crystal & symmetry & theory & result \\
\hline
Y$_4$Ru$_2$Zn & R-3m & DFT-r2SCAN & nearest-neighbour bond length d(Y–Ru) 2.91 angstrom; nearest-neighbour bond length d(Y–Zn) 3.01 angstrom \\
CaAc$_2$Si$_2$ & P4/mbm & DFT-r2SCAN & enthalpy of formation -0.68 eV atom⁻¹ \\